interstitial Cu at the Σ5 (310)[001] symmetric tilt grain boundary in diamond-cubic Si, charge +1, one solute atom per 0.94 nm² by HSE06 hybrid DFT (remark: not checked against measurements; no finite-size charge correction) → impurity segregation energy at the preferred site with respect to an interstitial position in bulk Si (negative = exothermic) -0.38 eV